RPBE ΔSCF on r²SCAN+rVV10 geometries run on pristine Mo(110), surface Mo atom (bonded to 10 Mo, and to O and S of the adsorbate; 0.2 Å above the adsorbate-free surface's top heavy atom) beside reacted SOCl2 (split into S (on Mo), O (on Mo) and 2 × Cl (on Mo)), θ = 0.89 nm⁻² (remark: other products may be lower) finished: core-level Mo 3d5/2 binding energy (from the Fermi level, calibrated to one measured line) = 228.07 eV, core-level Mo 3d5/2 binding-energy shift (relative to the substrate's own line) = 0.17 eV